Simulation summary

We ran the study of adsorption in HSE06+D4 (starting from r2SCAN's structures) on the ScNb2C3(01-12) surface [P-3m1, No. 164] and found that its HSE06-D4 E_ad of H is -0.86 eV.
When the (110) surface of Co3CuGa4 [Im-3m] is calculated with the study of adsorption in HSE06+D4 (starting from r2SCAN+rVV10's structures), the HSE06-D4 E_ad of H is 0.01 eV.
When the (01-12) surface of Sc3Hf4TaN8 [R-3m] is calculated with the study of adsorption in HSE06+D4 (starting from r2SCAN's structures) (remark: on one of two sides that nearly tie), the HSE06-D4 E_ad of H is -0.66 eV and the HSE06-D4 adsorption energy of H relative to that of N is -0.42 eV.
We ran the study of adsorption in HSE06+D4 (starting from r2SCAN's structures) on the (110) surface of LiMgN [F-43m] (remark: at this coverage) and found that its HSE06-D4 E_ad of H is -1.16 eV.
When the Rb6PtTe2(101) surface [Immm, No. 71] (slab: large) is calculated with the study of adsorption in HSE06+D4 (starting from r2SCAN+rVV10's structures), the HSE06-D4 E_ad of H is -0.31 eV.
When the Ni2OsTe6(0001) surface [P-31m, No. 162] is calculated with the study of adsorption in HSE06+D4 (starting from r2SCAN's structures), the HSE06-D4 E_ad of H is -0.44 eV, the HSE06-D4 E_ad of S is 0.38 eV and the HSE06-D4 adsorption energy of H relative to that of S is -0.82 eV.
When the (001) surface of Hf2NiGe2PS [P4/nmm] is calculated with the study of adsorption in HSE06+D4 (starting from r2SCAN's structures), the HSE06-D4 E_ad of H is 0.55 eV, the HSE06-D4 adsorption energy of CO is -0.70 eV and the hydrogen adsorption energy minus CO adsorption energy from HSE06 with the D4 dispersion correction is 1.25 eV.
When the (10-11) surface of Sc16Hf15WN32 [R-3m] is calculated with the study of adsorption in HSE06+D4 (starting from r2SCAN's structures) (remark: on one of two sides that nearly tie), the HSE06-D4 E_ad of H is -0.51 eV.
We ran the study of adsorption in HSE06+D4 (starting from r2SCAN+rVV10's structures) on the CuInSiS4(110) surface [I-4, No. 82] and found that its HSE06-D4 E_ad of H is -0.23 eV.
We ran the study of adsorption in HSE06+D4 (starting from r2SCAN's structures) on the LaPdGa(101) surface [Pnma, No. 62] and found that its HSE06-D4 E_ad of H is -0.73 eV, its HSE06-D4 adsorption energy of CO is -1.46 eV and its hydrogen adsorption energy minus CO adsorption energy from HSE06 with the D4 dispersion correction is 0.73 eV.
We ran the study of adsorption in HSE06+D4 (starting from r2SCAN's structures) on the Hf5NbSi10As2(100) surface [P2_1/m, No. 11] and found that its HSE06-D4 E_ad of H is -0.38 eV, its HSE06-D4 adsorption energy of OH is 0.08 eV and its hydrogen adsorption energy minus OH adsorption energy from HSE06 with the D4 dispersion correction is -0.46 eV.
We ran the study of adsorption in HSE06+D4 (starting from r2SCAN's structures) on the ScZr7C8(100) surface [Fm-3m, No. 225] (remark: on one of two sides that nearly tie) and found that its HSE06-D4 E_ad of H is -1.40 eV.